Computed values

Crystal; Symmetry; System; Method; Calculated band-gap energy [eV]
orthorhombic Mn₃Fe₂Co₂; Fmmm; +2.4% [001] uniaxial strain; PBEsol; 0.00